At the DFT (r2SCAN) level, monoclinic AgMg15Hf8O32 (No. 8) shows a shear modulus of 53 GPa and a Young's modulus of 141 GPa.
According to r2SCAN+rVV10, NiAs-type NiBi has a shear modulus of 44 GPa and a Young's modulus of 115 GPa.
At the DFT (r2SCAN) level, cubic ZrTi16Fe15 (No. 225) shows a shear modulus of 58 GPa and a Young's modulus of 148 GPa.
At the r2SCAN+rVV10 level, tetragonal La5AsSe4 (No. 139) shows a shear modulus of 38 GPa and a Young's modulus of 98 GPa.
At the DFT (r2SCAN) level, GaZr3Te3 (P21/m) shows a shear modulus of 38 GPa and a Young's modulus of 93 GPa.
According to r2SCAN+rVV10, monoclinic Tl2Re3Se6 (No. 15) has a shear modulus of 21 GPa and a Young's modulus of 54 GPa.
According to DFT (r2SCAN), trigonal Pt3Te2 (No. 164) has a shear modulus of 5 GPa and a Young's modulus of 14 GPa.
According to r2SCAN+rVV10, orthorhombic Ba3Bi4 (No. 63) has a shear modulus of 17 GPa and a Young's modulus of 44 GPa.
According to DFT (r2SCAN), tetragonal Co2GaAl (No. 123) has a shear modulus of 108 GPa and a Young's modulus of 271 GPa.
At the r2SCAN+rVV10 level, orthorhombic Ge3Se4 (No. 19) shows a shear modulus of 14 GPa and a Young's modulus of 33 GPa.
At the DFT (r2SCAN) level, Zr5C3As2 (R-3m) shows a shear modulus of 114 GPa and a Young's modulus of 283 GPa.
According to r2SCAN+rVV10, In3PS3 (P3m1) has a shear modulus of 20 GPa and a Young's modulus of 54 GPa.